Calculated properties

Q: What does HSE06 give for the Cr-In pair (Cr$_\text{i}$–In$_\text{Si}$) in diamond cubic elemental silicon (Fd-3m) (+1 charge state, spin-2, near-Cs symmetry)?
A: The net spin on all the Cr atoms is 3.80 electrons, the net spin on all the In atoms is -0.04 electrons and the net spin on all the Si atoms is 0.24 electrons.